First-principles data

ScGe₂(010) on a Bi₂TeO₆(010) substrate by r2SCAN+rVV10 → minimum interfacial distance 2.04 Å, interface dipole barrier -3.13 eV
MoSi₂(101) on a LaAsTe(001) substrate by r2SCAN+rVV10 → minimum interfacial distance 2.54 Å, interface dipole barrier 1.38 eV
Ir(110) on a GaP(110) substrate by r2SCAN+rVV10 → minimum interfacial distance 2.20 Å, interface dipole barrier 0.424 eV
Pd₃Sn(100) on a Ge(100) substrate by r2SCAN+rVV10 → minimum interfacial distance 2.49 Å, interface dipole barrier 0.479 eV
TiC(100) on a Rh₂S₃(100) substrate by r2SCAN+rVV10 → minimum interfacial distance 1.78 Å, interface dipole barrier -0.340 eV
NiSb₂(110) on a KNdTe₂(0001) substrate by r2SCAN+rVV10 → minimum interfacial distance 3.35 Å, interface dipole barrier 2.41 eV
Ta₄N₅(001) on a B(011̄2) substrate by r2SCAN+rVV10 → minimum interfacial distance 1.50 Å, interface dipole barrier -1.71 eV
P(010) on a cubic C(111) substrate by r2SCAN+rVV10 → minimum interfacial distance 1.91 Å